DFT results

compound & symmetry & system & theory & electron effective mass [m_e] \\
\hline
BiOBr & P4/nmm & on the lattice of BiOCl & PBE+D3(BJ) & 0.47 \\